Simulation summary

## SbAsP$_6$ (R3)
r²SCAN results
maximum zone-centre vibrational frequency of the computational cell: 415.2 cm^-1
excess enthalpy over a mechanical mixture of R3 AsP$_3$ and R3 SbP$_3$: 8.066 meV/atom

## In$_3$LuO$_4$F$_4$ (P1)
r²SCAN results
maximum zone-centre vibrational frequency of the computational cell: 637.9 cm^-1
excess enthalpy over a mechanical mixture of P21/c InOF and P21/c LuOF: 11.18 meV/atom

## Cs$_2$SeF$_2$BrCl$_3$ (Fmm2)
PET-MAD-S 1.6 (machine-learned potential) results
maximum zone-centre vibrational frequency of the computational cell: 433.4 cm^-1

## rubidium silver fluoride (Rb$_3$AgF$_4$) (Immm)
GGA-PBEsol results
maximum zone-centre vibrational frequency of the computational cell: 327.1 cm^-1

## TlAgCs$_2$Cl$_5$F (I4mm)
r²SCAN results
maximum zone-centre vibrational frequency of the computational cell: 336.9 cm^-1

## magnesium zinc germanide (Mg$_3$Zn$_5$Ge$_4$) (P$\bar{4}$3m)
PET-OMAD-S (machine-learned potential) results
maximum zone-centre vibrational frequency of the computational cell: 264.0 cm^-1

## In$_4$As$_3$P (Cm)
GGA-PBEsol results
maximum zone-centre vibrational frequency of the computational cell: 298.7 cm^-1
excess enthalpy over a mechanical mixture of P63mc InP and P63mc InAs: 4.593 meV/atom

## H$_2$As$_2$ZrO$_6$ (P$\bar{3}$m1)
HSE06+D3 results
maximum zone-centre vibrational frequency of the computational cell: 2345 cm^-1

## sodium niobium oxide (NaNb$_3$O$_8$) (C2/c)
GGA-PBEsol results
maximum zone-centre vibrational frequency of the computational cell: 882.6 cm^-1

## CdSe (P3221)
r2SCAN+D3(BJ) results
maximum zone-centre vibrational frequency of the computational cell: 203.0 cm^-1

## NaBiS2 (R-3m)
GGA-PBEsol results
maximum zone-centre vibrational frequency of the computational cell: 252.4 cm^-1

## Hf-In compound HfIn$_3$ (Fmmm)
PET-OMat-S (machine-learned potential) results
maximum zone-centre vibrational frequency of the computational cell: 155.8 cm^-1

## HgAg$_2$SiSe$_4$ (Pmn2$_1$)
MACE-MPA-0 (machine-learned potential) results
maximum zone-centre vibrational frequency of the computational cell: 372.4 cm^-1

## Cd$_2$Mg$_2$SeS$_3$ (P1)
r²SCAN results
maximum zone-centre vibrational frequency of the computational cell: 356.5 cm^-1
excess enthalpy over a mechanical mixture of P1 MgCdS$_2$ and P1 MgCdSe$_2$: 3.166 meV/atom

## Ba2Ca4HfO8 (I4/mmm)
r²SCAN results
maximum zone-centre vibrational frequency of the computational cell: 597.5 cm^-1

## SrBa$_3$Cs$_4$As$_2$Sb$_2$ (Fmm2)
r²SCAN results
maximum zone-centre vibrational frequency of the computational cell: 131.8 cm^-1
excess enthalpy over a mechanical mixture of P4mm Cs$_2$Sr$_2$AsSb and P4mm Cs$_2$Ba$_2$AsSb: 3.059 meV/atom

## Y-Co-Ni-Pd compound Y$_6$Co$_4$NiPd (I4/mmm)
SevenNet-0 (machine-learned potential) results
maximum zone-centre vibrational frequency of the computational cell: 187.4 cm^-1
excess enthalpy over a mechanical mixture of P4/mmm Y$_3$Co$_2$Ni and P4/mmm Y$_3$Co$_2$Pd: 0.053 meV/atom

## Cu$_2$NaKTeSe (C2/m)
HSE results
maximum zone-centre vibrational frequency of the computational cell: 201.6 cm^-1
excess enthalpy over a mechanical mixture of P$\bar{3}$m1 KNaCu$_2$Te$_2$ and P$\bar{3}$m1 KNaCu$_2$Se$_2$: 9.086 meV/atom

## In5GaAsP3Sb2 (P1)
r²SCAN results
maximum zone-centre vibrational frequency of the computational cell: 318.3 cm^-1
excess enthalpy over a mechanical mixture of C222 In$_5$GaP$_4$Sb$_2$ and C222 In$_5$GaAs$_4$Sb$_2$: 1.234 meV/atom

## potassium copper arsenide (K$_2$CuAs) (Cmcm)
GGA-PBEsol results
maximum zone-centre vibrational frequency of the computational cell: 282.1 cm^-1

## Ba-Au-Ga-In compound BaAu$_2$GaIn (F222)
PET-MAD-S 1.6 (machine-learned potential) results
maximum zone-centre vibrational frequency of the computational cell: 154.5 cm^-1

## cesium gallium iodide (Cs$_4$GaI$_5$) (I4)
GGA-PBEsol results
maximum zone-centre vibrational frequency of the computational cell: 108.3 cm^-1

## lanthanum bismuth vanadium oxide (LaBiV$_2$O$_8$) (I$\bar{4}$m2)
GGA-PBEsol results
maximum zone-centre vibrational frequency of the computational cell: 872.2 cm^-1
excess enthalpy over a mechanical mixture of I41/amd BiVO$_4$ and I41/amd LaVO$_4$: 5.299 meV/atom

## potassium barium iodide (KBaI$_3$) (Cmcm)
PET-OMat-S (machine-learned potential) results
maximum zone-centre vibrational frequency of the computational cell: 107.5 cm^-1